Simulation summary

an isolated neutral S–Cl atom pair (lowest potential curve found, separated-atom asymptote set to zero) was studied in scalar-relativistic LDA (remark: not checked against measurements), where its interaction energy (0.15 Å apart) equals 9728.6 eV, its interaction energy (0.2 Å apart) equals 5591.7 eV, its interaction energy (0.25 Å apart) equals 3520.1 eV, its interaction energy (0.3 Å apart) equals 2402.0 eV, its interaction energy (0.35 Å apart) equals 1739.8 eV and its interaction energy (0.4 Å apart) equals 1238.5 eV.
an isolated neutral Ge–Tl atom pair (lowest potential curve found, separated-atom asymptote set to zero) was studied in scalar-relativistic Hartree-Fock (remark: not checked against measurements; lacks spin-orbit coupling, which matters here), where its interaction energy (1.1 Å apart) equals 139.2 eV, its interaction energy (1.2 Å apart) equals 88.56 eV, its interaction energy (1.3 Å apart) equals 57.17 eV, its interaction energy (1.4 Å apart) equals 37.35 eV, its interaction energy (1.5 Å apart) equals 24.62 eV and its interaction energy (1.6 Å apart) equals 16.31 eV.
an isolated neutral C–In atom pair (lowest potential curve found, separated-atom asymptote set to zero) was studied in scalar-relativistic ωB97M-V (remark: not checked against measurements), where its interaction energy (0.45 Å apart) equals 844.5 eV, its interaction energy (0.5 Å apart) equals 631.4 eV, its interaction energy (0.6 Å apart) equals 355.1 eV, its interaction energy (0.7 Å apart) equals 204.5 eV, its interaction energy (0.8 Å apart) equals 122.4 eV and its interaction energy (0.9 Å apart) equals 75.97 eV.
an isolated pair of neutral B and Zn atoms (lowest electronic state found, relative to the separate atoms) was studied in scalar-relativistic MP2 (remark: not checked against measurements), where its interaction energy (1.4 Å apart) equals 4.336 eV, its interaction energy (1.5 Å apart) equals 2.693 eV, its interaction energy (1.6 Å apart) equals 1.707 eV, its interaction energy (1.8 Å apart) equals 0.625 eV and its interaction energy (2 Å apart) equals 0.170 eV.